DFT results

Calculations on orthorhombic Ni$_{3}$S in Cmcm with DFT-r2SCAN yield a volume of 12 Å³/atom.
With HSE06+D3(BJ), we obtain for black P in Cmce (ε = -2.25% along [100], all other strain components zero) a lowest optical phonon at the zone centre (negative if imaginary) of 72.75 cm⁻¹.